| formula | system | functional | remark | log10 of the attempt frequency for reaction from the adsorbed state in s⁻¹ at 250 °C | log10[k(250 °C)/s⁻¹] for the adsorbed precursor state reacting |
|---|---|---|---|---|---|
| bare Ru(0001) | reaction [C4H9Si]H* + Ru(EtCp)2 → [C4H9Si]Ru(EtCp)* + EtCpH (Ru(EtCp)2 = bis(ethylcyclopentadienyl)ruthenium) at a full inhibitor layer of butylsilane (bound by SiH3(nBu) → SiC4H10* + H2; 6.3 per nm²), 1.57 nm² cell, gas at 10 Pa | transition-state theory on r2SCAN+rVV10 | not checked against measurements; from a constrained structure, not a true saddle; the reference layer relaxed to a lower form; with estimated vibrations | 12.8 | -89.9 |